{"compound": "Br1 Cd1 Cl3 Zn1", "space_group": "P3m1", "method": "PET-MAD-S 1.6+D3(BJ) (machine-learned potential)", "remark": "doubtful: the cell and its end members may not have kept one structure", "mixing energy relative to Cd2Cl3Br and Zn2Cl3Br in the P3m1 structure [meV atom⁻¹]": 14.1}